First-principles data

Crystal, Symmetry, System, Theory, Surface energy σ [J/m^2]
Sn2CuNa3Ge2, Pmmn, (210) surface, DFT-r2SCAN, 0.32
MoB2Te4, P-6m2, (11-21) surface, r2SCAN+rVV10, 0.84